When a neutral aluminum vacancy defect in tetragonal calcium copper aluminum sulfide (CaCu2AlS4) (I-42m) (32-atom supercell, referenced to the pure elements) is calculated with r²SCAN, the formation energy is 5.3 eV.
We ran r²SCAN+SOC on a neutral platinum antisite on the germanium site (3-fold site) in orthorhombic lanthanum platinum palladium germanide (La3Pt2Pd2Ge4) (Immm) (33-atom supercell, referenced to the pure elements) (remark: doubtful: it includes the strain energy of another functional's geometry) and found that its formation energy is 0.2 eV.
When a neutral Cu-on-Li antisite in Li2Cu2TeO6 (C2/m) (33-atom cell, from the pure elements) is calculated with HSE06 (remark: doubtful: it includes the strain energy of another functional's geometry), the formation energy is 3.7 eV.
We ran HSE06 on neutral hydrogen in an interstitial position in tetragonal calcium lanthanum telluride (Ca6LaTe8) (I4/mmm) (30-atom supercell, referenced to the pure elements) (remark: doubtful: it includes the strain energy of another functional's geometry) and found that its formation energy is -0.2 eV.
When a neutral silicon vacancy defect in monoclinic CdSnSiO5 (C2/c) (48-atom supercell, referenced to the pure elements) is calculated with PET-OMat-S (machine-learned potential), the formation energy is 11.9 eV.
When a neutral magnesium antisite on the aluminum site (4-fold site) in orthorhombic barium magnesium aluminum silicide (BaMgAl2Si) (Imm2) (25-atom supercell, referenced to the pure elements) is calculated with PET-MAD-S 1.6 (machine-learned potential), the formation energy is 0.0 eV.
When a neutral Cl vacancy in Al2Te2ClBr (Cm) (36-atom cell, from the pure elements) is calculated with HSE06+D3(BJ) (remark: doubtful: it includes the strain energy of another functional's geometry), the formation energy is 3.8 eV.
We ran HSE06 on a neutral calcium vacancy defect (next to 3 Ca, 1 In and 12 Rh) in monoclinic intermetallic Ca3Rh8In (Cm) (36-atom supercell, referenced to the pure elements) (remark: doubtful: it includes the strain energy of another functional's geometry) and found that its formation energy is 2.8 eV.
When a neutral selenium vacancy defect (site 2 of 4) in monoclinic rubidium chromium tin selenide (RbCrSnSe4) (Pm) (28-atom supercell, referenced to the pure elements) is calculated with PBEsol (remark: doubtful: the cells may differ in a second way, such as a distortion that only some of them made, so their differences needn't come from the stated change), the formation energy is 1.4 eV.
We ran HSE06 on a neutral Zn-on-Hg antisite in HgZnTe2 (Pna21) (32-atom cell, from the pure elements) (remark: doubtful: it includes the strain energy of another functional's geometry) and found that its formation energy is -0.6 eV.
We ran r²SCAN on a neutral copper vacancy defect (site 2 of 2) in trigonal Cu2GeSe3 (P31m) (36-atom supercell, referenced to the pure elements) and found that its formation energy is 0.3 eV.
We ran MACE-MPA-0 (machine-learned potential) on a neutral aluminum antisite on the ruthenium site (next to 9 Al, 4 Cu and 1 Ru) in orthorhombic intermetallic Ru3CuAl6 (Amm2) (30-atom supercell, referenced to the pure elements) and found that its formation energy is 1.8 eV.
We ran MS0 on a neutral mercury antisite on the selenium site (site 4 of 5) in monoclinic ordered Hg0.6Zn0.4Se (Cm) (30-atom supercell, referenced to the pure elements) (remark: doubtful: it includes the strain energy of another functional's geometry) and found that its formation energy is 1.6 eV.
We ran r²SCAN on a neutral O vacancy (next to 1 Hf and 1 Zr) in Ba3Hf2ZrO9 (P-3m1) (45-atom cell, from the pure elements) and found that its formation energy is 7.1 eV.
We ran HSE06 on neutral hydrogen in an interstitial position in orthorhombic vanadium niobium molybdenum telluride (V2NbMoTe8) (Pmm2) (24-atom supercell, referenced to the pure elements) (remark: doubtful: it includes the strain energy of another functional's geometry) and found that its formation energy is -0.4 eV.
When a neutral phosphorus vacancy defect in rhombohedral calcium rhodium phosphide (Ca2Rh3P) (R-3m) (24-atom supercell, referenced to the pure elements) is calculated with HSE06 (remark: doubtful: it includes the strain energy of another functional's geometry), the formation energy is 4.3 eV.
We ran r²SCAN+rVV10 on a neutral cobalt antisite on the phosphorus site in cubic CoPSe (P213) (48-atom supercell, referenced to the pure elements) and found that its formation energy is 3.3 eV.
When neutral boron in an interstitial position in monoclinic intermetallic ZrCu3 (C2/m) (Cu-rich case, periodic cell with 36 atoms) is calculated with r²SCAN+D3(BJ)-ATM, the formation energy is 0.6 eV.
We ran PET-OMat-S (machine-learned potential) on a neutral zirconium vacancy defect in monoclinic magnesium zirconium titanium nitride (Mg2ZrTiN4) (P2/m) (48-atom supercell, referenced to the pure elements) and found that its formation energy is 10.2 eV.
We ran HSE06 on a neutral ruthenium antisite on the scandium site in trigonal intermetallic Sc3Ru2In3 (P31m) (24-atom supercell, referenced to the pure elements) (remark: doubtful: it includes the strain energy of another functional's geometry) and found that its formation energy is 2.1 eV.
When a neutral cesium vacancy defect (next to 1 H) in tetragonal Cs4TeHI (I4mm) (35-atom supercell, referenced to the pure elements) is calculated with PBEsol, the formation energy is 2.4 eV.
When a neutral aluminum vacancy defect (site 1 of 2) in rhombohedral intermetallic BaPtAl2 (R3m) (32-atom supercell, referenced to the pure elements) is calculated with PBEsol (remark: doubtful), the formation energy is 1.6 eV.
When a neutral nitrogen vacancy defect (site 1 of 3) in orthorhombic strontium lanthanum niobium nitride (Sr2LaNbN4) (Pmn21) (32-atom supercell, referenced to the pure elements) is calculated with HSE06, the formation energy is 3.3 eV.
When a neutral O vacancy (site 1 of 3) in RbO4Br (Pnma) (48-atom cell, from the pure elements) is calculated with vdW-DF-C09 (remark: doubtful: it includes the strain energy of another functional's geometry), the formation energy is -0.8 eV.